First-principles data

Calculations on hexagonal beryllium silicon nitride (No. 187) with DFT (LDA) (remark: doubtful: it includes the strain energy of another functional's geometry) yield a formation energy from the elements of -0.5 eV atom⁻¹.
Calculations on trigonal GePbCSn (No. 156) with DFT (r2SCAN) (remark: doubtful: it includes the strain energy of another functional's geometry) yield a formation energy from the elements of 0.8 eV atom⁻¹.
Calculations on orthorhombic MoSeTe (No. 59) with DFT (LDA) (remark: doubtful: it includes the strain energy of another functional's geometry) yield a formation energy from the elements of -0.5 eV atom⁻¹.
Calculations on PtPdGeSi (Cc) with DFT (r2SCAN) (remark: doubtful: it includes the strain energy of another functional's geometry) yield a formation energy from the elements of -0.5 eV atom⁻¹.
Calculations on orthorhombic BaSnSTe (No. 25) with DFT-PBEsol yield a formation energy from the elements of -1.0 eV atom⁻¹.
Calculations on hexagonal HoNi₆Ge₄Si₂ (No. 191) with DFT-PBE yield a formation energy from the elements of -0.4 eV atom⁻¹.
Calculations on monoclinic germanium carbide (No. 8) with MACE-MPA-0 (machine-learned potential) yield a formation energy from the elements of 0.7 eV atom⁻¹.
With SevenNet-l3i5 (machine-learned potential), we obtain for Fe2AlB2 (Cmmm) a formation energy from the elements of -0.4 eV atom⁻¹.
Calculations on monoclinic Nb₄SbAsBi₂ (No. 7) with DFT-PBE (remark: doubtful: it includes the strain energy of another functional's geometry) yield a formation energy from the elements of 0.0 eV atom⁻¹.
Calculations on rhombohedral Li₂TaSbO₆ (No. 148) with SevenNet-l3i5 (machine-learned potential) yield a formation energy from the elements of -2.2 eV atom⁻¹.
With MACE-MPA-0 (machine-learned potential), we obtain for tetragonal tellurium diiodide (No. 136) (remark: doubtful: it includes the strain energy of another functional's geometry) a formation energy from the elements of -0.2 eV atom⁻¹.
With DFT-PBE, we obtain for Pr3Co7B2 (P63/mmc) a formation energy from the elements of -0.2 eV atom⁻¹.
With DFT-PBE, we obtain for orthorhombic RuCoPdNi intermetallic (No. 47) a formation energy from the elements of 0.2 eV atom⁻¹.
Calculations on hexagonal Mo₄AlC₃ (molybdenum aluminum carbide) (No. 194) with DFT (r2SCAN) yield a formation energy from the elements of 0.0 eV atom⁻¹.
Calculations on Heusler MoCo₂Si (No. 225) with DFT-PBEsol yield a formation energy from the elements of -0.1 eV atom⁻¹.
Calculations on orthorhombic Ta₂W₃MoN₆ (tantalum tungsten molybdenum nitride) (No. 38) with PET-MAD-S 1.6 (machine-learned potential) yield a formation energy from the elements of -0.6 eV atom⁻¹.
With DFT (LDA), we obtain for orthorhombic In₂GaPSb₂ (No. 44) (remark: doubtful: it includes the strain energy of another functional's geometry) a formation energy from the elements of -0.1 eV atom⁻¹.
With PET-OMat-S (machine-learned potential), we obtain for tetragonal CaMoS₂Cl (No. 119) a formation energy from the elements of -1.1 eV atom⁻¹.
Calculations on orthorhombic BaSrZrHfO₆ (No. 47) with MACE-MPA-0 (machine-learned potential) yield a formation energy from the elements of -3.4 eV atom⁻¹.
With revPBE, we obtain for tetragonal ZrNb₂N₃ (zirconium niobium nitride) (No. 123) (remark: doubtful: it includes the strain energy of another functional's geometry) a formation energy from the elements of -1.3 eV atom⁻¹.
Calculations on trigonal lanthanum aluminate (No. 156) with DFT (LDA) yield a formation energy from the elements of -3.2 eV atom⁻¹. In the lab, LaAlO3 (perovskite, R-3c) shows a formation enthalpy of -1801.6 kJ/mol (298 K).
With TPSS, we obtain for Ti2MnSn (Fm-3m) (remark: doubtful) a formation energy from the elements of -0.2 eV atom⁻¹.
Calculations on orthorhombic Hf₃Si₃N₈ (No. 44) with DFT-PBEsol (remark: doubtful: it includes the strain energy of another functional's geometry) yield a formation energy from the elements of -1.2 eV atom⁻¹.
With DFT-PBEsol, we obtain for orthorhombic Ta₃Ge₅ (tantalum germanide) (No. 47) a formation energy from the elements of 0.0 eV atom⁻¹.